Crystal  Space group  Method  Mean distance from the Ta site to its 3 nearest neighbours [Å]
HfN2TaTi2  Pm, #6  r2SCAN meta-GGA  2.163